Computed values

crystal  symmetry  functional  result
ordered Zr0.4Ti0.6C  Immm  HSE06  density of states within about 0.4 eV of the Fermi energy 0.107 states/eV per atom
In4P3Sb  Pmm2  r²SCAN  cell parameter a 4.285 Å; unit-cell parameter b 8.587 Å; c-axis length 6.059 Å